## Sr2TaSnO6 (space group P4/mmm)
WC results
density of states within about 0.2 eV of the Fermi energy: 0.120 states/eV per atom

## rock-salt lithium chloride, (001) in-plane biaxial strain of +2%, no out-of-plane cell relaxation
GGA-PBEsol results
total (electronic + ionic) dielectric constant: 14
measured: unstrained LiCl (Fm-3m): static permittivity 11.05 (static)